Simulation summary

DFT-LDA run on Nb2VN3 (space group P-6m2), at 16 GPa finished: a-axis lattice constant = 2.815 Å, c-axis length = 8.198 Å, density = 8.226 g cm⁻³, mean nearest-neighbour distance = 2.106 Å, distance from vanadium to the closest atom in its first coordination shell = 2.053 Å, distance from V to its farthest first-shell neighbor = 2.053 Å
Stillinger-Weber (force field) run on ordered Hg₀.₅Zn₀.₅S₀.₅Te₀.₅ (space group P3m1) (remark: without LO-TO splitting) finished: top zone-centre optical mode = 415 cm-1